| Crystal | Symmetry | Case | Theory | Result |
|---|---|---|---|---|
| TaRhAu | I4mm | - | r2SCAN meta-GGA | reflectance at 589 nm 48.16 %; index of refraction at 589 nm 4.816; 589 nm extinction coefficient 1.826; index of refraction at 193 nm 1.543; 193 nm extinction coefficient 2.326 |
| Cu2NiCoLa2Si4 | P4mm, no. 99 | +3% biaxial strain in the (110) plane, other dimensions held | r2SCAN meta-GGA | reflectance at 589 nm 45.44 %; index of refraction at 589 nm 2.426; 589 nm extinction coefficient 2.459; index of refraction at 193 nm 1.697; 193 nm extinction coefficient 2.206 |
| Au6PdMg | I4/mmm, no. 139 | - | r2SCAN meta-GGA | reflectance at 589 nm 61.16 %; 589 nm extinction coefficient 3.153; 193 nm extinction coefficient 1.502 |
| AlGa4InN6 | P3, no. 143 | -1% uniaxial strain along [0001] | HSE06 hybrid DFT | reflectance at 589 nm 15.29 %; index of refraction at 589 nm 2.284; 589 nm extinction coefficient 0.000; index of refraction at 193 nm 2.759; 193 nm extinction coefficient 0.781 |
| NbHf3C2Si2 | P-3m1, no. 164 | P-3m1 order with 17% unlike pairs | r2SCAN meta-GGA | reflectance at 589 nm 47.75 %; index of refraction at 589 nm 3.394; 589 nm extinction coefficient 2.583; index of refraction at 193 nm 2.071; 193 nm extinction coefficient 2.007 |
| VK2FCl4 | P4/mmm, no. 123 | - | r2SCAN meta-GGA | reflectance at 589 nm 7.580 %; index of refraction at 589 nm 1.758; 589 nm extinction coefficient 0.040; index of refraction at 193 nm 1.654; 193 nm extinction coefficient 0.485 |
| PtPd2Ti3Ge2Si | Amm2, no. 38 | - | r2SCAN meta-GGA | reflectance at 589 nm 44.43 %; index of refraction at 589 nm 3.479; 589 nm extinction coefficient 2.231; index of refraction at 193 nm 1.693; 193 nm extinction coefficient 2.055 |
| Al3In3As5Sb | P3m1, no. 156 | - | r2SCAN meta-GGA | reflectance at 589 nm 34.16 %; index of refraction at 589 nm 3.773; 589 nm extinction coefficient 0.375; index of refraction at 193 nm 1.175; 193 nm extinction coefficient 2.499 |